DFT (r2SCAN) predicts that La3Rh2P (space group Cmmm) has a formation energy from the elements of -1.04 eV atom⁻¹.
DFT (r2SCAN) predicts that YInSn2 (space group P4/mmm) has an electrical resistivity due to phonon scattering at 300 K along the least resistive direction of 14.85 uOhm cm, an electrical resistivity anisotropy ratio (max/min) of 1.05, a ρ_ph(77 K) from Ziman's formula with r2SCAN of 3.22 uOhm cm, a r2SCAN relative temperature coefficient of the electron-phonon resistivity, d(ln ρ)/dT, at 300 K of 0.343 % per K, a r2SCAN Drude scattering time τ at 300 K of 6.5 fs and a r2SCAN plasma frequency of 7.06 eV.